P2SrZn2 (P-3m1), carriers: both / a model fitted to full electron-phonon transport (PBEsol, on bands fitted to HSE06's, with spin-orbit coupling) / highest direction-averaged hole power factor (PF), modeled by a fit to full matrix elements: 12 μW/(cm K²)
CoLiS2 (P-3m1), carriers: holes / a model fitted to full electron-phonon transport (PBEsol, on bands fitted to HSE06's) / highest direction-averaged hole power factor (PF), modeled by a fit to full matrix elements: 67 μW/(cm K²)